## PdSn<sub>2</sub> (Fm-3m), uniaxial [001] strain of -1.5%
PET-OMAD-S (machine-learned potential) results
lowest optical phonon at the zone centre (negative if imaginary): 127.3 cm⁻¹

## Zr<sub>2</sub>TaNb<sub>5</sub>Se<sub>12</sub> (P1)
PBEsol results
volume: 23.0 Å³ per atom

## Hf3PbO8 (Immm)
r2SCAN+rVV10 results
remark: doubtful: the cell and its end members may not have kept one structure
energy of mixing from PbO2 and HfO2 in the P42/mnm structure: 20.73 meV/atom

## TiCrN (P4/nmm)
MACE-MPA-0 (machine-learned potential) results
volume: 10.5 Å³ per atom

## MgRuGa (Pmmm)
r2SCAN results
lattice constant a: 2.950 Å
lattice constant b: 4.024 Å
lattice constant c: 4.563 Å
density: 5.982 g/cm³
mean distance to the nearest neighbour: 2.569 Å
shortest distance from Ru to its first shell of neighbours: 2.495 Å

## CoSbS<sub>4</sub> (C2/m)
rVV10 results
bulk modulus: 45 GPa

## TaMoSi (P-62m)
PBEsol results
bulk modulus: 245 GPa

## AgMgCuS2 (Pccm), at 1.5 GPa
PET-OMAD-S (machine-learned potential) results
lowest optical phonon at the zone centre (negative if imaginary): 29.09 cm⁻¹

## InGa<sub>4</sub>P<sub>2</sub>As<sub>3</sub> (R3m)
PET-OMat-S (machine-learned potential) results
formation energy: -0.32 eV per atom

## Zn<sub>5</sub>Ag (P4/mmm)
PET-OMat-S (machine-learned potential) results
remark: without LO-TO splitting
highest zone-center phonon frequency: 161 cm⁻¹

## YRh2NiB (P4/mmm)
r2SCAN+rVV10 results
density of states within about 0.2 eV of the Fermi level: 0.062 states/eV per atom

## KNaTl<sub>2</sub>I<sub>4</sub> (P2/m), uniaxial [100] strain of +1.5%
evGW@r2SCAN results
calculated band gap: 4.83 eV

## InAl<sub>6</sub>Sb<sub>3</sub>As<sub>4</sub> (C2/m), at 4 GPa
HSEsol results
density of states within about 0.4 eV of the Fermi level: 0.268 states/eV per atom

## L12 Ni<sub>3</sub>Ge
PBEsol results
density of states within about 0.2 eV of the Fermi level: 0.590 states/eV per atom
mean Fermi velocity: 1.449 10⁵ m/s

## LaPd<sub>2</sub>Al (Pmmn)
HSE12s+SOC results
remark: doubtful
density of states within about 0.2 eV of the Fermi level: 0.458 states/eV per atom

## Cs2GeF2Cl4 (I4/mmm), at 4 GPa
optB88-vdW results
calculated band gap: 1.79 eV

## Pb<sub>5</sub>C<sub>4</sub>Ge (Cm)
r2SCAN results
lowest optical phonon at the zone centre (negative if imaginary): 41.25 cm⁻¹

## Cd<sub>2</sub>Zn<sub>3</sub>STe<sub>4</sub> (R3m)
HISS results
calculated band gap: 1.40 eV

## LaNiGe2Si (I4mm)
r2SCAN results
formation energy: -0.64 eV per atom

## gallium(III) oxide (Pnma)
HSE06 results
calculated band gap: 3.36 eV
expt.: Ga2O3 (β, monoclinic): band gap 4.8 eV (approximate)

## CsRbAuSb (P2<sub>1</sub>/m)
r2SCAN+rVV10 results
formation energy: -0.61 eV per atom

## Ti<sub>6</sub>In<sub>2</sub>O (P-3m1)
MACE-MPA-0 (machine-learned potential) results
formation energy: -0.77 eV per atom

## lithium orthotantalate (I-42m), in the Li<sub>3</sub>VO<sub>4</sub> lattice
HSE06 results
lowest optical phonon at the zone centre (negative if imaginary): 257.6 cm⁻¹

## ScPd2Cu (P4/mmm)
PBEsol results
remark: without LO-TO splitting
highest zone-center phonon frequency: 236 cm⁻¹

## Pt (Fm-3m)
LDA results
density of states within about 0.2 eV of the Fermi level: 1.757 states/eV per atom
mean Fermi velocity: 4.428 10⁵ m/s

## 15R-ZnS (R3m), -4.5% uniaxial strain along [1-100]
r2SCAN results
lattice constant a: 3.699 Å
lattice constant c: 47.12 Å
density: 4.212 g/cm³
mean distance to the nearest neighbour: 2.308 Å
shortest distance from S to its first shell of neighbours: 2.308 Å
longest distance from S to its first shell of neighbours: 2.330 Å
expt.: unstrained ZnS (15R, R3m): a = 3.82, c = 46.8 Å (hexagonal axes); unstrained ZnS (wurtzite, P63mc): density 4.09 g/cm³ (natural mineral)

## HfSeH<sub>2</sub> (R3m)
DD-r2SCANH results
calculated band gap: 1.14 eV

## Ge<sub>4</sub>SeTe<sub>3</sub> (Cmmm)
PET-MAD-S 1.6 (machine-learned potential) results
volume: 25.6 Å³ per atom

## BSi<sub>2</sub>As (I-42d), at 3 GPa
PBEsol results
remark: without LO-TO splitting
highest zone-center phonon frequency: 768 cm⁻¹

## ScZrZn (P4/nmm)
r2SCAN results
resistivity at 300 K: 68.0 μΩ cm

## Mg2AuZn3 (R-3m)
r2SCAN results
lattice constant a: 5.126 Å
lattice constant c: 13.08 Å
density: 7.394 g/cm³
mean distance to the nearest neighbour: 2.723 Å

## tantala (C2/m), +1% equibiaxial strain in (100)
r2SCAN results
lattice constant a: 8.429 Å
lattice constant b: 6.832 Å
lattice constant c: 5.659 Å
density: 5.899 g/cm³
mean distance to the nearest neighbour: 1.871 Å
shortest distance from Ta to its first shell of neighbours: 1.843 Å
expt.: unstrained Ta2O5 (tantite): density 8.45 g/cm³ (calculated from X-ray cell)